{"formula": "cubic Pd-Rh-In compound PdRhIn2", "sg": "No. 225", "case": "using the PdNiIn2 cell parameters", "xc": "HISS+SOC", "N(E) within ~0.2 eV of EF [states/eV per atom]": 0.364, "mean magnitude of the group velocity on the Fermi surface [10⁵ m/s]": 9.485}
{"formula": "tetragonal Pt-Ni-Cu compound PtNiCu2", "sg": "No. 119", "xc": "r2SCAN", "N(E) within ~0.2 eV of EF [states/eV per atom]": 1.049, "orientationally averaged unscreened plasma frequency [eV]": 3.947, "ħω_p,ab [eV]": 4.123, "intraband plasma energy for polarisation parallel to the c axis [eV]": 3.570, "⟨ρλ⟩ (orientational average) [10⁻¹⁶ Ω m²]": 13.19, "resistivity–mean free path product in the basal plane [10⁻¹⁶ Ω m²]": 13.05}
{"formula": "trigonal Tl-Bi compound Tl4Bi", "sg": "No. 164", "xc": "WC", "N(E) within ~0.2 eV of EF [states/eV per atom]": 0.485}
{"formula": "rhombohedral Zr2GeC", "sg": "No. 160", "case": "using the Ti2GeC cell parameters", "xc": "HSE06", "N(E) within ~0.2 eV of EF [states/eV per atom]": 0.298, "mean magnitude of the group velocity on the Fermi surface [10⁵ m/s]": 6.730}